Calculated properties

Q: What does HISS give for a silver substitutional on copper (Ag_Cu) in Cu2CdGeSe2Te2 (Fmm2) (with 25% silver)?
A: The density of states within about 0.4 eV of the Fermi level is 0.003 states/eV per atom.

Q: What does HSE06 give for ScV4Ru5 (P4/mmm) (remark: doubtful: it includes the strain energy of another functional's geometry)?
A: The formation energy is -0.46 eV per atom.

Q: What does r2SCAN give for the (11-20) surface of Au3Sb2 (P-3m1) (9.9 Å film)?
A: The work function is 4.57 eV.

Task: estimate the PBEsol result for a neutral cobalt-site vacancy (V_Co) in RhCo2 (Fd-3m) (24-site supercell).
Answer: density of states within about 0.4 eV of the Fermi level 1.146 states/eV per atom, spin polarisation near the Fermi level -58.44 %, net spin moment of the cell 35.27 μB and largest spin moment on one atom 1.940 μB

Q: What does HISS give for the (100) surface of EuZn2Sn2 (P4/nmm) (9.1 Å film)?
A: The computed band gap is 0.00 eV.

Q: What does HSE06 give for ordered MgSe0.25Te0.75(11-20) (R3m) (11.2 Å thin film)?
A: The surface energy is 0.34 J/m².

Task: estimate the rVV10 result for In5GaSe3S3 (Cm) (remark: without LO-TO splitting).
Answer: highest zone-center phonon 282 cm⁻¹

Task: estimate the HSE06 result for a neutral Ba vacancy in BaLaNO (Pmc21) (32-atom cell, from the pure elements).
Answer: formation energy 4.97 eV

Q: What does HSE06 give for ZnTaNO2 (I4/mcm)?
A: The volume is 11.3 Å³ per atom.

Q: What does r2SCAN+SOC give for a neutral gold-site vacancy (V_Au) (next to 8 Au, 2 Mg and 2 Zr) in MgZrAu6 (C2/m) (32-site supercell)?
A: The density of states within about 0.4 eV of the Fermi level is 0.374 states/eV per atom.

Task: estimate the MACE-MPA-0 (machine-learned potential) result for Ti2VNb2Cr2 (C2/m).
Answer: shear modulus (Hill average) 27.01 GPa, Young's modulus (Hill average) 76.64 GPa, highest zone-centre vibration of the computed cell 253.4 cm⁻¹, energy of mixing from Ti3Nb2Cr2 and V3Nb2Cr2 in the C2/m structure 16.12 meV/atom, Poisson's ratio (Hill average) 0.419 and longitudinal speed of sound in a polycrystal 5.345 km/s

Task: estimate the r2SCAN result for a germanium substitutional on cadmium (Ge_Cd) in cubic cadmium(II) selenide (F-43m) (substituted fraction x = 1/16).
Answer: substitution energy 1.88 eV

Task: estimate the r2SCAN result for Ga5NPAs3 (Cm).
Answer: lattice constant a 12.64 Å, lattice constant b 3.827 Å and lattice constant c 9.333 Å

Task: estimate the r2SCAN result for Cu2ZrTe3(001) (C2/m) (21.4 Å thin film).
Answer: electron affinity 4.24 eV

Q: What does r2SCAN give for Ca2ZrSnS6(010) (P2_1/c) (14.0 Å thin film)?
A: The computed band gap is 1.16 eV.

Q: What does MS0 give for an indium substitutional on zinc (In_Zn) (9-fold site) in LaRh2Zn5 (Immm) (substituted fraction x = 1/20)?
A: The density of states within about 0.4 eV of the Fermi level is 0.459 states/eV per atom.